Compound  Space group  Theory  Enthalpy of formation [eV atom⁻¹]
La2Zn2BN3  Immm  DFT-r2SCAN  -0.99
AuCrF3  P4/nmm, tetragonal  r²SCAN+U  -2.08
Bi2SiS5  P2_12_12_1, orthorhombic  r²SCAN+rVV10  -0.51
YInW2N6  Pmc2_1, orthorhombic  r²SCAN+rVV10  -0.77
SrGaS3  C2, monoclinic  r²SCAN+rVV10  -1.44
AgNbO3  R-3, rhombohedral  DFT-r2SCAN  -2.08
FeTiSnO6  P-421m  r²SCAN+U+rVV10  -2.17
NiTiB6N6F6  P312  r²SCAN+rVV10  -2.08
TiW3Si2  P3_212, trigonal  DFT-r2SCAN  -0.34
NiSi2Sb  P21/m  r²SCAN+rVV10  -0.23
C28H2O10N28S4  P-1, triclinic  HSE06+D3  0.15
TiRu3B2  Pm, monoclinic  DFT-r2SCAN  -0.57
AgZn2InSe4  P3m1, trigonal  r²SCAN+rVV10  -0.61
LaCI  C2/m  r²SCAN+rVV10  -1.10
Zr6AlGe  P-4, tetragonal  DFT-r2SCAN  -0.40
Ir2SiO7  P2  r²SCAN+rVV10  -1.44
BaSrTiF6  P3m1, trigonal  r²SCAN+U  -3.86
SrNb2O5  R3m  DFT-r2SCAN  -2.97
NaTi(HF2)F4  C2/c, monoclinic  HSEsol  -3.03
Li5NbO4  P21/m  DFT-r2SCAN  -2.17
Cr6Ru  I4/mmm, tetragonal  DFT-r2SCAN  0.07
Li4InO2  P-3m1, trigonal  DFT-r2SCAN  -1.50
CaPt5In2  I4/mmm, tetragonal  DFT-r2SCAN  -0.58
Zn2Al2PN5  Cmc2_1, orthorhombic  r²SCAN+rVV10  -1.01
TiCoZnSb2  Aem2, orthorhombic  r²SCAN+rVV10  -0.37
FeF4  I4_1md, tetragonal  DFT-HSE06  -2.06
CoNiIr3In2  Cm, monoclinic  DFT-r2SCAN  0.07
Al3SbTe3  R3m, rhombohedral  DFT-r2SCAN  -0.43
GaHfN  P3m1, trigonal  DFT-r2SCAN  -0.92
CsCoO2  P212121  DFT-HSE06  -1.39
Sr5VSb4  P1, triclinic  DFT-r2SCAN  -1.10
Al3SiBC4  R3m, rhombohedral  DFT-r2SCAN  -0.15